DFT results

Ag4Cu (space group P4/nmm) / HSE06 hybrid DFT / density of states within about 0.2 eV of the Fermi level 0.240 states/eV per atom
Mg3PtAu2 (space group P4/mmm), (110) face, 4.5 Å thick film / DFT (PBEsol) (remark: doubtful) / density of states within about 0.2 eV of the Fermi level 0.501 states/eV per atom